Computed values

Task: estimate the RPBE ΔSCF on r2SCAN+rVV10 geometries result for a surface Ti atom (bonded to 5 N, and to Si of the adsorbate; level with the adsorbate-free surface's top heavy atom) beside the adsorbed product of the step SiH4 → SiH3* + H* on bare TiN(100) (coverage 0.86 per nm²) (remark: its lab check passed, but had no case like this; the program warned about the relaxation's electronic state; its calibration, in a metal, may not carry over; the product may have lower forms).
Answer: core-level Ti 2p3/2 binding energy (from the Fermi level, calibrated to one measured line) 454.83 eV

Task: estimate the HSE06 ΔSCF on r2SCAN+rVV10 geometries result for a surface Ti atom (bonded to 5 O, and to F of the adsorbate; 0.8 Å below the adsorbate-free surface's top heavy atom) beside intact adsorbed CHF3 on TiO<sub>2</sub>(101) (anatase, clean surface) (coverage 0.86 per nm²) (remark: its lab check passed, but had no case like this; its calibration, in a metal, may not carry over; less sure for a transition metal in a compound).
Answer: core-level Ti 2p3/2 binding energy (from the vacuum level of the adsorbate-free surface, calibrated to one measured line) 463.61 eV